rock-salt ThN (001) surface (Fm-3m), slab thickness = 12.8 Å; DFT (PBEsol); mean density of states in a window of roughly ±0.2 eV centred on EF: 0.427 states/eV per atom
Na (111) surface (Im-3m), slab thickness = 19.3 Å; DFT (r2SCAN) (remark: doubtful); mean density of states in a window of roughly ±0.2 eV centred on EF: 0.555 states/eV per atom
Au4YLa (P4/mmm); DFT (LDA); mean density of states in a window of roughly ±0.2 eV centred on EF: 0.476 states/eV per atom
AlPtCoIr (110) surface (P4mm), slab thickness = 7.8 Å; DFT (LDA); mean density of states in a window of roughly ±0.2 eV centred on EF: 1.077 states/eV per atom; spin polarization near the Fermi level: -55.66 %; largest local magnetic moment (spin contribution): 1.891 μB
YbAu3 (Pmmn), (001) surface, 10.4 Å film; hybrid DFT (HSE06) (remark: doubtful); mean density of states in a window of roughly ±0.2 eV centred on EF: 0.281 states/eV per atom
InPd3 (0001) surface (P6_3/mmc), slab thickness = 11.3 Å; r2SCAN+rVV10 (remark: doubtful); mean density of states in a window of roughly ±0.2 eV centred on EF: 0.692 states/eV per atom
Sn3Au2 (10-11) surface (R-3c), slab thickness = 8.8 Å; DFT (LDA); mean density of states in a window of roughly ±0.2 eV centred on EF: 0.395 states/eV per atom
RhLaSiN (100) surface (P4/nmm), slab thickness = 4.0 Å; DFT (r2SCAN); mean density of states in a window of roughly ±0.2 eV centred on EF: 0.429 states/eV per atom
Zn2Ag2Au3 (001) surface (C2/m), slab thickness = 12.6 Å; hybrid DFT (HSE06) (remark: doubtful); mean density of states in a window of roughly ±0.2 eV centred on EF: 0.267 states/eV per atom
Ti7HfN4 (010) surface (Imm2), slab thickness = 10.4 Å; r2SCAN+SOC; mean density of states in a window of roughly ±0.2 eV centred on EF: 0.682 states/eV per atom
ZrAu (P4/mmm), (110) surface, 10.7 Å film; DFT (r2SCAN); mean density of states in a window of roughly ±0.2 eV centred on EF: 1.166 states/eV per atom
Mo2ReSSe5 (Cm); HISS; mean density of states in a window of roughly ±0.2 eV centred on EF: 0.381 states/eV per atom
Y7Pd2Se2 (Imm2), (010) surface, 22.7 Å film; hybrid DFT (HSE06); mean density of states in a window of roughly ±0.2 eV centred on EF: 0.711 states/eV per atom
AgFe2S3, film, in (001) orientation,, thickness ≈ 11 Å; DFT (LDA) (remark: doubtful); mean density of states in a window of roughly ±0.2 eV centred on EF: 0.727 states/eV per atom; spin polarization near the Fermi level: -21.64 %; largest local magnetic moment (spin contribution): 2.148 μB
Zr5Ti4Ir4 (I4/m), (110) surface, 14.9 Å film; DFT (r2SCAN); mean density of states in a window of roughly ±0.2 eV centred on EF: 0.923 states/eV per atom
Ag4Au4Pd (001) surface (I4/mmm), slab thickness = 4.0 Å; DFT (r2SCAN) (remark: doubtful: the k-mesh, or the interpolation on it, may be too coarse); mean density of states in a window of roughly ±0.2 eV centred on EF: 0.329 states/eV per atom
Zn3Au4Ni (110) surface (P4/mmm), slab thickness = 4.4 Å; SOGGA (remark: doubtful); mean density of states in a window of roughly ±0.2 eV centred on EF: 0.491 states/eV per atom
Pt2La3Ge4 (010) surface (C2/m), slab thickness = 4.3 Å; DFT (PBEsol); mean density of states in a window of roughly ±0.2 eV centred on EF: 0.876 states/eV per atom
Cu2FeSc8 (110) surface (C2/m), slab thickness = 8.9 Å; DFT (PBEsol); mean density of states in a window of roughly ±0.2 eV centred on EF: 1.187 states/eV per atom
Cu8AgPt3, film, in (001) orientation,, t_film ≈ 13 Å, surface ∥ parent {111}_cubic, outermost Cu → Co; DFT (PBEsol) (remark: doubtful: the cells may differ in a second way, such as a distortion that only some of them made, so their differences needn't come from the stated change); mean density of states in a window of roughly ±0.2 eV centred on EF: 0.784 states/eV per atom
PdTa2 (001) surface (Fmmm), slab thickness = 12.8 Å; HSE12; mean density of states in a window of roughly ±0.2 eV centred on EF: 0.734 states/eV per atom
As3Se4 (R-3m); vdW-DF3-opt1; mean density of states in a window of roughly ±0.2 eV centred on EF: 0.445 states/eV per atom
Co2Ga2Ge (P-3m1), (10-10) surface, 6.8 Å film; WC; mean density of states in a window of roughly ±0.2 eV centred on EF: 0.802 states/eV per atom
CrMo8 (110) surface (I4/mmm), slab thickness = 13.1 Å; vdW-DF-C09; mean density of states in a window of roughly ±0.2 eV centred on EF: 0.793 states/eV per atom